HSE gives Ti2Rh (space group I4/mmm) a V/N of 15.1 Å³ per atom.
MGGAC predicts that Sc3NiZn2 (space group P4/mmm) has a N(E) within ~0.2 eV of EF of 0.663 states/eV per atom.